r2SCAN gives orthorhombic TaNb3Ni2 [Amm2] (-2.4% equibiaxial strain in (100), other strain components zero) (remark: without LO-TO splitting) a highest Γ-point phonon frequency of 278 cm-1.
r2SCAN predicts that orthorhombic HfNb2Mo3 [Cmmm] has a room-temperature resistivity of 14.1 uOhm cm.